DFT results

We ran RPBE on r2SCAN geometries on a Sc dopant on an Ir site (ScIr) in IrAl in Pm-3m, no. 221 (remark: not checked against measurements; may not be converged with the cell's size) and found that its solution energy (against bulk Sc and bulk Ir) is 1.66 eV. When the reaction Ni(iPr-amd)* + H* → Ni* + HiPr-amd* on Ni/Si-terminated NiSi(010) (axes b < a < c) (HiPr-amd: N,N'-diisopropylacetamidine, iPr-amd: N,N'-diisopropylacetamidinate) is calculated with r2SCAN+rVV10//rev-vdW-DF2 (remark: the same calculation in rev-vdW-DF2 missed its lab check), the activation barrier from the separately adsorbed reactants is 1.66 eV. We ran RPBE on r2SCAN geometries on lanthanum interstitial in amorphous TaN (geometry-optimized from the largest cavities, site average) (remark: the same calculation in r2SCAN missed its lab check; a learned potential made the glass; other atoms move most in some hops; some hops end in hardly any well; an estimate, as the glass settled further at some sites; single hops understate the barrier to diffusion) and found that its solution energy at the easiest hop's saddle (against bulk La) is 2.20 eV. We ran r2SCAN+rVV10 on rock-salt ZnO doped with 33.3 at.% Mn (cation basis) (stress-free, Zn32Mn16O48 SQS supercell, one configuration) and found that its mean Bader charge of Zn is 1.32 e, its mean Bader charge of Mn is 1.48 e and its mean Bader charge of O is -1.37 e. When vacancy-compensated Gd-doped Pca2₁ HfO2, Gd on 6.25% of cation sites and vacancies on 1.56% of O sites (uniform switching through the tetragonal structure, (111) film, ε_biax = +2%, one quasirandom Hf30Gd2O63 cell) is calculated with DFT-LDA (remark: the same calculation in r2SCAN+rVV10 missed its lab check; the tetragonal structure is no minimum here, so the path may pass by others; real films switch at far lower fields), the intrinsic coercive field from the path's steepest slope (forward) is 10.0 MV/cm and the intrinsic coercive field from the path's steepest slope (backward) is 9.8 MV/cm. We ran BEEF-vdW on rev-vdW-DF2 geometries on an ordered monolayer of the amine C12H27N (R-NH2 → RNH2*, R = dodecyl) on bare WC(0001), ending in W (remark: not checked against measurements; a small difference, which magnifies errors) and found that its reaction energy per added molecule (on going from 3.90 to 4.55 per nm², negative if favourable) is -1.8 eV and its reaction energy per added molecule (on going from 4.55 to 5.47 per nm², negative if favourable) is 0.5 eV. We ran ωB97M-V//ωB97X-D3(BJ) on the gas-phase silylation Sn(N(CH3)2)4 + Si2H6 → Sn(N(CH3)2)3(SiH3) + SiH3N(CH3)2 (remark: not checked against measurements) and found that its reaction enthalpy at 298 K is -69.5 kJ/mol, its Gibbs energy of reaction at 100 °C and 1 bar is -82.7 kJ/mol, its Gibbs energy of reaction at 200 °C and 1 bar is -86.1 kJ/mol, its Gibbs energy of reaction at 300 °C and 1 bar is -89.3 kJ/mol and its Gibbs energy of reaction at 400 °C and 1 bar is -92.5 kJ/mol. We ran DFT-LDA on antipolar orthorhombic (Pbca) HfO2 with Al on 6.25% of the cation sites and Nb on 6.25% of the cation sites (clamped to the polar phase's (001) plane at +2% biaxial strain, in its own lowest orientation, one quasi-random Hf28Al2Nb2O64 cell) (remark: not checked against measurements) and found that its energy relative to the monoclinic film is 79.3 meV per formula unit. We ran r2SCAN+rVV10 on the reaction O-H* + Si2Cl6 → O-Si(SiCl3)Cl2* + HCl (first ligand exchange; SiCl3 = trichlorosilyl) on hydroxylated m-ZrO2(-111) with 2.3 terminal OH, 2.3 bridging OH and 2.3 H2O per nm² (1.33 nm² supercell) (remark: other bonds change too; the saddle covers only a later part of the step) and found that its H-Cl distance at the transition state (a bond that the reaction forms) is 1.34 Å, its Si-O distance at the transition state (a bond that the reaction forms) is 1.59 Å, its O-H distance at the transition state (a bond that the reaction breaks) is 1.71 Å and its Si-Cl distance at the transition state (a bond that the reaction breaks) is 3.66 Å. We ran r2SCAN meta-GGA on Si-site Cr at the Si-core 90° partial (Shockley type, basal plane) in SiC in P6_3mc, no. 186 (4H polytype, Burgers vector 1/3⟨1-100⟩, line along ⟨11-20⟩, glide plane (0001), core structure: glide set, with the single-period reconstruction, one defect per 12.3 Å of line) (remark: this method missed its lab check in Si) and found that its binding energy to the dislocation (positive if they attract, Fermi level 0.51 eV above the valence band) is 1.34 eV and its binding energy to the dislocation (positive if they attract, Fermi level 2.07 eV above the valence band) is 1.53 eV. When the reaction Sn-O + CH3OH → Sn-OCH3 + H-O of one molecule with one Sn-O bond in SnO2 in non-crystalline form (single reaction site picked for a low TS: breaking bond 1.93 Å, first shell of attacked Sn 5 O, first shell of leaving O 2 Sn, angle at leaving atom 141°) is calculated with transition-state theory on r2SCAN+rVV10 (remark: not checked against measurements; a learned potential made the glass; other bonds change too; the attacked bond doesn't fully break; no tunnelling or back reaction), the log10 of the prefactor in s⁻¹ (including the zero-point term, 25 °C) is 15.0, the log10 of the prefactor in s⁻¹ (including the zero-point term, 400 °C) is 14.0 and the log10 of the prefactor in s⁻¹ (including the zero-point term, 900 °C) is 13.7. We ran r2SCAN meta-GGA on polar orthorhombic (Pca21) Hf0.5Zr0.5O2 with C on 1.56% of the anion sites and compensating vacancies on 1.56% of the O sites (stress-free, one quasi-random Hf16Zr16CO62 cell, uniform polarization reversal with the polar and spacer layers swapping roles) (remark: not checked against measurements) and found that its switching barrier is 46.6 meV per formula unit, its energy of the reversed state relative to the start, with the dopants left in place is 16.8 meV per formula unit and its spontaneous polarization (half the charge switched along c) is 47.1 μC/cm². When the reaction Co(EtCp)2* → Co(cyclo[C(CHCH3)CHCHCHCH])(EtCp)* + H* on Si-terminated CoSi2(111) precovered with 8.1 H per nm² (surface cell area 1.49 nm²) is calculated with harmonic transition-state theory on RPBE//rev-vdW-DF2 (remark: the layer has a lower arrangement that the search missed; may be too fast, as any rise to the separated fragments isn't counted), the log10 of the forward rate constant in s⁻¹ (200 °C) is 0.2, the log10 of the forward rate constant in s⁻¹ (300 °C) is 2.4 and the log10 of the forward rate constant in s⁻¹ (400 °C) is 4.0. When the reaction Hf-O + NH3 → Hf-NH2 + H-O of one molecule with one Hf-O bond in Hf2Si2O5N2 in non-crystalline form (at one 2.03 Å bond taken as typical, where the attacked hafnium bonds to 5 O and 1 N and the departing oxygen to 1 Si and 2 Hf, making angles of 84° and 131° with the bond) is calculated with PBE0-D3(BJ) on r2SCAN+rVV10 geometries (remark: barely checked against measurements; a learned potential made the glass; other bonds change too; probably about 0.2 eV too low, to judge by coupled cluster on molecules; the search is unsure in glasses with a metal; includes the molecule's move from another atom, where it may react more easily; the attacked bond doesn't fully break), the activation barrier (from the molecule's lowest state beside the bond) is 1.71 eV. When vacancy-assisted Nb migration in ZrSi2 in Cmcm, no. 63 (on Zr's site, paired with a Zr vacancy, axes c < a < b) is calculated with r2SCAN meta-GGA, the Bader charge of Nb (at the transition state) is 0.46 e, the magnetic moment of Nb (at the transition state) is 0 μB, the relaxation volume (at the transition state) is 16.2 Å³, the shortest Nb-Si distance (at the transition state) is 2.33 Å and the shortest Nb-Zr distance (at the transition state) is 2.98 Å. We ran rev-vdW-DF2 on an ordered monolayer of the alkyne C8H6 (R-C≡CH → RCC* + ½ H2, R = phenyl) on bare TiN(100) (3.2 molecules per nm², 2 per cell) (remark: not checked against measurements) and found that its reaction energy per molecule (from the uncoated surface and the gas, negative if favourable) is -0.67 eV, its reaction energy per area (from the uncoated surface and the gas, negative if favourable) is -2.2 eV/nm² and its work function of the uncoated surface is 3.18 eV. We ran r2SCAN with HSE06 band edges on a Ca dopant on a Sc site (CaSc) in cubic Sc2O3 (site 8a, first coordination shell 6 × O, average site–O distance 2.12 Å) (remark: this method missed its lab check) and found that its highest stable charge is 1 e and its lowest stable charge is -1 e. When rock salt GaN with Zn on 16.7% of the cation sites and Ge on 16.7% of the cation sites (stress-free, one quasi-random Ga32Zn8Ge8N48 cell) is calculated with r2SCAN+rVV10, the mean Bader charge of Ga is 1.75 e, the mean Bader charge of Ge is 2.12 e, the mean Bader charge of Zn is 1.22 e and the mean Bader charge of N is -1.73 e. We ran rev-vdW-DF2 on the reaction Al(CH3)2Cl* → Al(CH3)Cl* + CH3* on Al-terminated γ-TiAl(110) precovered with 8.8 CH3 per nm² (surface cell area 1.37 nm²) (remark: this method missed its lab check on clean surfaces' barriers; the layer has a lower arrangement that the search missed; the barrier may be too high, as the path starts above the reactants' lowest state; the saddle has no imaginary mode on a rigid slab; the surface itself rearranges; counts from the reactant's rearranged layer; the top may be too high, as its layer is in a higher form than the reactant's; the search may have missed a lower arrangement of the layer; may include a further rebuilding of the surface; the layer is metastable; any barrier to entering the layer is left out; DFT didn't follow the whole path) and found that its energy of the transition state relative to the gas-phase reactant is 0.14 eV. When the recoil ejection of Cl from the surface of clean Si(100)-p(2×2) buckled-dimer surface after addition of 6.8 HCl per nm² (1.18 nm² slab at 0 K, outermost Cl launched along the outward normal, 1 bond to substrate Si) is calculated with r2SCAN meta-GGA (remark: Bader's method divides the host's own bonds unreliably), the mean Bader charge of the Si bonded to it (before the kick) is 1.89 e. We ran r2SCAN-D4/SMD//B3LYP-D4 with no outer waters on the aqueous conversion of [Sr(C2HO4)(H2O)6]⁺ (dodecahedral, singlet, ligand bound by 2 carboxyl O, protonated at carboxyl O) to [Sr(C2HO4)(H2O)7]⁺ (dodecahedral, singlet, ligand bound by 1 carboxyl O, protonated at carboxyl O) (balanced by liquid water; ligand, in any protonation state: oxalate) (remark: not checked against measurements) and found that its standard Gibbs energy change at 25 °C is 13.8 kJ/mol. We ran LAK on r2SCAN geometries on a Zn atom (bonded to 5 O; to 4 O without the defect; 3.01 Å from the defect) at an O vacancy (charge +2; the missing O was bonded to 2 In and 2 Zn; nearest metals Zn at 1.9 Å, In at 1.9 Å, Zn at 2.0 Å, In at 2.5 Å and Zn at 3.0 Å) in a-InZnO (In:Zn = 1:2) (remark: such values missed their lab check; a learned potential made the glass) and found that its quadrupole coupling C_Q of ⁶⁷Zn is 17.0 MHz. When vapor-phase SiF2 insertion into a bond of VOCl3 producing VO(SiClF2)Cl2 is calculated with PBE0-D3(BJ)//ωB97X-D3(BJ) (remark: the same calculation in ωB97M-V missed its lab check on activation energies), the activation enthalpy at 298 K (from separated reactants, singlet path) is 0.8 kJ/mol. We ran RPBE on a 2-atom Mn cluster on bare TiC(100) (lowest form found, unreacted with the surface) (remark: the same calculation in r2SCAN+rVV10 missed its lab check) and found that its binding energy per atom against isolated adatoms (positive if bound) is 0.47 eV, its energy to detach one atom as an isolated adatom is 0.94 eV and its binding energy per atom against free atoms (positive if bound) is 2.00 eV.